According to HSE06, SnHf3O8 [P-1, #2] has a calculated band gap of 5.56 eV.

At the phonons alone in PBEsol, at 300 K level, Nb5Se2S2 [C2/m, #12] shows an electron mean free path at 300 K of 3.4 nm.

According to HSE06, ScBi3Se6 [R-3, #148] has an electron mobility μe in the channel direction of 12.3 cm²/(V s) and a POP scattering rate for electrons in the channel of 128.0 per ps.

According to phonons at Γ and the response to a field (r²SCAN), Ga4GeSb2Se [I-42m, #121] has a static relative permittivity supplied to AMSET of 17.7 and an effective polar optical phonon energy of 24 meV.

According to HSE06, CdZn2O3 [Cc] has a calculated minimum direct band gap of 1.73 eV, a calculated band gap with SOC of 1.72 eV, a mass per unit volume of 6.09 g/cm3 and a decomposition energy (negative if stable) of 31 meV per atom.

According to r2SCAN, ZnBi2O5 [Pbca, #61] has a mass per unit volume of 8.39 g/cm3, a decomposition energy (negative if stable) of 33 meV per atom and a cohesive energy of 3.73 eV atom⁻¹.

Experimentally, CsH3Se2O6 (P-1) has an optical gap of 4.77 eV (single crystal, 293 K, optical absorption edge). At the DD-r²SCANH with spin-orbit coupling level, CsH3Se2O6 [P1, #1] shows a calculated band gap of 7.49 eV.

According to r²SCAN+U, with HSE06's ε∞, Li4Ni3Sn3Sb2O16 [Cm] has an εs of 9.8.

At the G₀W₀@r²SCAN level, chalcopyrite magnesium silicon phosphide shows a minimum vertical band gap from one-shot GW with spin-orbit coupling of 2.31 eV and a calculated G₀W₀+SOC gap difference Eg(direct) − Eg(fundamental) of 0.00 eV.

According to Meep, on r²SCAN, Ag3Mg3Sc2 [P4/mmm, #123] has an extinction ratio of the wire-grid polariser at a wavelength of 365 nm of 20.3 dB and a wire-grid transmission for the passed polarisation at 365 nm of 64 %.

At the r2SCAN level, the (001) surface of YAs5O14 [Pnma] shows a surface energy σ of 0.38 J/m^2.

At the r2SCAN level, Al10Rh2Nd [Cmcm, #63] shows a formation energy per atom of -0.61 eV atom⁻¹.

As measured, W (Im-3m) has a shear modulus of 161 GPa (bcc) and a Young's modulus of 400 GPa (bulk). At the r2SCAN level, bcc tungsten shows a shear elastic modulus of 162 GPa and a Young's modulus (Y) of 416 GPa.

At the r²SCAN with the coupling to phonons level, Ga2Y6N [Fm-3m, #225] shows a linear specific heat coefficient γel (r2SCAN, incl. any SOC correction) of 18.72 mJ/(mol K²).

At the r2SCAN level, Pt5Fe [Cmmm, #65] shows a degree of cancellation of the positive thermal expansivity contribution by negative-γ phonon modes at T = 300 K (r2SCAN meta-GGA) of 0.00 %, a mean linear thermal expansion coefficient at 300 K within the full quasi-harmonic approximation (r2SCAN) of 10.2 ppm/°C and a Young's modulus times the square of the r2SCAN mean linear thermal expansion coefficient at 300 K of 21.9 J/(m³ K²).

At the r2SCAN level, NbRhSb [Pnma] shows an atomic volume of 17.8 Å³ per atom.

According to r2SCAN, A15 AuTa3 (111) has a surface energy σ of 2.41 J/m^2.

According to r2SCAN, ZnFe4 (11-20) [R-3m, #166] has a surface energy σ of 2.13 J/m^2.

According to r2SCAN, BiLa3O6 [R-3, #148] (spin-restricted) has a mass per unit volume of 6.61 g/cm3 and a cohesive energy of 6.17 eV atom⁻¹.

According to r²SCAN+rVV10, K2NiF4-type barium orthostannate has a calculated minimum direct band gap of 3.86 eV.

At the r2SCAN level, GaNi2Dy6 (110) [Immm, #71] (spin-restricted) shows a surface energy σ of 1.15 J/m^2.

At the r2SCAN level, Zr2BN [Cmcm, #63] shows a mass per unit volume of 6.68 g/cm3, a decomposition energy (negative if stable) of 45 meV per atom, a cohesive energy of 6.96 eV atom⁻¹ and an electronic DOS g(EF) of 0.30 per eV per atom.

According to the Bethe-Salpeter equation for an X-ray absorption spectrum (on r²SCAN's bands), PdNaPS4 [I4/mcm, #140] has a σ_abs at the first P K-edge XAS peak (BSE) of 0.88 Mb.

At the r²SCAN+rVV10 level, Gd4Te7 [P-4m2, #115] (remark: the magnetic order is undecided) shows a site magnetic moment (max.) of 7.06 Bohr magnetons, a saturation magnetization of 0.00 T, a magnitude of the spin polarization at the Fermi level of 0.00 % and an energy advantage of parallel spin alignment over the best alternative arrangement of -1 meV per magnetic atom.

According to Eliashberg theory (on r²SCAN's linear response, with PBEsol's spin-orbit correction), LuRu2Si2 [I4/mmm] has a linear specific heat coefficient γel (r2SCAN, incl. any SOC correction) of 6.45 mJ/(mol K²), a r2SCAN superconducting critical temperature from the anisotropic Eliashberg equations with any spin–orbit coupling (SOC) correction applied of 0.0 K, an electron-phonon interaction constant λ of 0.31, a superconducting critical temperature Tc (isotropic Migdal–Eliashberg, r2SCAN, with any spin–orbit coupling correction) of 0.0 K, a λ⟨ω²⟩ (r2SCAN, with any SOC correction) of 211 meV² and an ωln of 18.4 meV.

At the HSE06 level, Li2BaSiS4 [I-42m] shows a calculated minimum direct band gap of 3.69 eV.

According to r²SCAN+rVV10, the (110) surface of Li2Tl2GeTe4 [Fmm2] has a surface energy σ of 0.34 J/m^2.

According to r²SCAN+U, wolframite-type magnesium tungsten oxide has a 4-phonon to total scattering rate ratio τ_4ph⁻¹/τ_tot⁻¹ for heat-carrying modes (phonon BTE, r2SCAN+U, 300 K) of 3.9 %.

According to r2SCAN, BiBaNa [P-62m, #189] has an a-axis lattice thermal conductivity at 300 K (r2SCAN, phonon BTE) of 1.56 W/m·K, a phonon thermal conductivity along b at 300 K from r²SCAN Boltzmann transport calculations of 1.56 W/m·K, a r2SCAN BTE lattice thermal conductivity along c at 300 K of 2.17 W/m·K, a phonon mean free path at which the normalized cumulative κL reaches 0.5 (BTE with r2SCAN, T = 300 K) of 22.9 nm, an isotropic average of the lattice thermal conductivity tensor at 300 K without isotopic disorder (phonon Boltzmann equation, r2SCAN meta-GGA) of 1.77 W/m·K and a 4ph scattering rate Γ_4ph normalised by the total rate for heat-carrying modes at 300 K (BTE with r2SCAN force constants) of 12.8 %.

At the r2SCAN level, NbNaO2 [P6_3/mmc, #194] shows a formation energy per atom of -2.47 eV atom⁻¹.

According to r2SCAN, CoMoB [Pnma, #62] has a spectral bandwidth of optical hyperbolicity of 0.00 eV, a chroma C* of 4, a L* of 81.7, a CIELAB red–green component of 1, a CIELAB yellow-blue coordinate b* of 4 and a median-to-maximum ratio of the plasma frequencies along the three principal axes of 0.81.

At the r2SCAN level, LaTiO2N [I212121] shows a formation energy per atom of -2.99 eV atom⁻¹.